Within PBEsol, Mo diffusion along the (11-24)[1-100] symmetric tilt grain boundary in hcp Ru (remark: the same calculation in r2SCAN missed its lab check) is found to have a ΔE_seg (reference: most stable solute site in bulk Ru, negative = segregation favored) of -0.18 eV.